HSE06 run on interstitial In near the interface of amorphous Al2O3 on amorphous InGaZn4O7, 1.6 Å into the amorphous InGaZn4O7 from interface 2, bonded to 5 O at charge +3, bonded to 4 O + 1 Zn at charge +1 (remark: one site in one model; shallow levels aren't counted; includes a wider rearrangement of the stack; the defect moves or rebonds away from this site; its depth differs with its charge) finished: charge state stable throughout the band gap of amorphous InGaZn₄O₇ = 3 e
HISS run on silicon on the hafnium site near the interface of a-HfO₂ on a-InGaZn₄O₇, a-HfO₂ side, 5.4 Å from interface 1, site with 7 O nearest neighbors (remark: one site in one model; shallow levels aren't counted) finished: charge state stable throughout the band gap of amorphous InGaZn₄O₇ = 0.00 e